{"formula": "YMn2GeC", "sg": "Cmcm", "case": "(100) surface, 7.4 Å film", "xc": "DFT (PBEsol)", "DOS near EF (about ±0.2 eV) [states/eV per atom]": 0.749, "spin polarisation in the vicinity of the Fermi level [%]": 6.14}